Simulation summary

## zincblende indium(III) phosphide [F-43m, cubic], magnesium-on-indium substitution next to an oxygen-on-phosphorus substitution, in its lowest form at each charge
r²SCAN results
relaxation volume in charge state 0: -26.7 Å^3
biaxial strain coefficient of the formation energy, (001) plane, tensile strain positive, charge state q = 0: 103 meV/%
strain sensitivity of the defect formation energy under [110] uniaxial tensile stress, signed minimum over orientations (q = 0): 51 meV/%
strain sensitivity of the defect formation energy under [110] uniaxial tensile stress, signed maximum over orientations (q = 0): 52 meV/%

## titanium trialuminide [I4/mmm, tetragonal], I bound to the Al vacancy, the lowest of the inequivalent Al sites, I next to 4 Ti and 8 Al
r²SCAN results
remark: rough, from a coarse k-mesh
relaxation volume ΔV<sub>rel</sub>: 8.2 Å^3